Simulation summary

Task: estimate the DFT-PBEsol result for AgNi4Zn5 in P4/mmm.
Answer: density of states within about 0.2 eV of the Fermi level 0.350 states/eV per atom, shear modulus (Hill average) 60.16 GPa, Young's modulus (Hill average) 159.8 GPa, elastic constant C11 235.4 GPa, elastic constant C12 94.44 GPa and elastic constant C13 139.1 GPa

Q: What does DFT (r2SCAN) give for Ga5 Ti3 in Pmmm?
A: The energy of formation is -0.49 eV/atom.

Task: estimate the DFT-PBEsol result for Ir1 Ru1 Sc2 in Fm$\bar{3}$m (remark: without LO-TO splitting).
Answer: top optical phonon 280 cm-1

Q: What does AM05 give for Bi2 O2 S1 in P$\bar{3}$m1 (biaxially strained by -2% in the (0001) plane)?
A: The volume is 17.9 Å³/atom.

Q: What does PET-MAD-S 1.6 (machine-learned potential) give for Cd2 Hg2 S5 Zn1 in R3m?
A: The lowest optical phonon at the zone centre (negative if imaginary) is 20.60 cm⁻¹.

Task: estimate the DFT (r2SCAN) result for Ag1 S1 Sc1 Se1 in Cm (biaxially strained by -3% in the (010) plane, cell otherwise fixed).
Answer: lowest optical phonon at the zone centre (negative if imaginary) 57.56 cm⁻¹

Task: estimate the DFT (LDA) result for Cu1 O1 in P4$_2$/mmc (keeping the PdO lattice).
Answer: density of states within about 0.2 eV of the Fermi level 0.587 states/eV per atom and mean Fermi velocity 2.798 10⁵ m/s

Task: estimate the PET-MAD-S 1.6 (machine-learned potential) result for Al3 Bi1 In1 P3 in P3m1.
Answer: lowest optical phonon at the zone centre (negative if imaginary) 43.31 cm⁻¹

Task: estimate the DFT-PBEsol result for N2 Si1 Zn1 in R$\bar{3}$m (+0.5% strain applied along the [0001] axis).
Answer: theoretical band gap 2.25 eV

Q: What does LDA (VWN)+SOC give for Al2 C2 Sr1 in P$\bar{3}$m1?
A: The mean electron mass is 0.35 m_e.

Q: What does OFR2 give for Mo1 Ti1 Zn4 in P4/mmm?
A: The theoretical band gap is 0.00 eV.

Task: estimate the BEEF-vdW result for Ca1 Si1 Zn2 in R$\bar{3}$m.
Answer: density of states within about 0.2 eV of the Fermi level 0.462 states/eV per atom and mean Fermi velocity 6.201 10⁵ m/s

Q: What does PET-OMAD-S (machine-learned potential) give for 15R-ZnS in R3m (-4.5% uniaxial strain along [1-100])?
A: The energy relative to the unstrained cell is 11.48 meV/atom and the uniaxial stress, positive in tension is -4.042 GPa.

Q: What does hybrid DFT (HSE06) give for As3 Li1 Si2 in Imm2 (keeping the LiSi$_2$P$_3$ lattice)?
A: The theoretical smallest direct gap is 0.543 eV.

Task: estimate the optB88-vdW result for La1 P1 Rh1 in I4$_1$md (-0.8% strain applied along the [110] axis).
Answer: density of states within about 0.2 eV of the Fermi level 0.556 states/eV per atom, energy relative to the unstrained cell 0.411 meV/atom and uniaxial stress, positive in tension -0.900 GPa

Task: estimate the OFR2 result for Sn1 Ta1 V1 in Imma.
Answer: density of states within about 0.4 eV of the Fermi level 0.781 states/eV per atom